[BLYP] B2Ir2LaN (I4/mmm): density of states within about 0.2 eV of the Fermi level = 0.177 states/eV per atom
[optB88-vdW] Al7Ru2 (P-31m) (remark: doubtful): density of states within about 0.2 eV of the Fermi level = 0.539 states/eV per atom
[DFT-PBEsol] Ca2ScSe3 (Immm), at the lattice parameters of Ca2LaSe3: density of states within about 0.2 eV of the Fermi level = 0.488 states/eV per atom
[r2SCAN+SOC] SrPtZn2 (R-3m): density of states within about 0.2 eV of the Fermi level = 0.448 states/eV per atom, mean Fermi velocity = 5.890 10⁵ m/s